First-principles data

EuGe3Ir (#107) was studied in rVV10, where its ΔEf equals -0.6 eV per atom. L12 LaPd3 was studied in r2SCAN+rVV10, where its ΔEf equals -0.8 eV per atom. Ba2In2Se5 (#61) was studied in B3LYP, where its ΔEf equals -1.5 eV per atom. NaCl-type ILi was studied in PBE+D3, where its ΔEf equals -1.2 eV per atom. As measured, it has a formation enthalpy of -64.6 kcal/mol (NaCl type, 298 K). Within PET-MAD (a learned potential that was trained on r2SCAN), at its own relaxed structure and not DFT's, orthorhombic CKN (#59) is found to have a ΔEf of -0.4 eV per atom. Measurements on CKN (Fm-3m) find a formation enthalpy of -113 kJ/mol (298 K). Within r2SCAN+rVV10, corrected for spin-orbit coupling, CsPbI2Br (Pnma) is found to have a ΔEf of -1.2 eV per atom. chalcopyrite MgP2Si was studied in r²SCAN, where its ΔEf equals -0.5 eV per atom. Within GGA-PBEsol, α-O2Te is found to have a ΔEf of -1.1 eV per atom. When O2Te (P41212) is measured, the formation enthalpy is -322.6 kJ/mol (298 K).